Calculated properties

[LDA] Sc2Mn3RuSi4 in C222, #21 (remark: doubtful: it includes the strain energy of another functional's geometry): energy of mixing from ScMn2Si2 and ScRu2Si2 in the I4/mmm structure = 42.04 meV/atom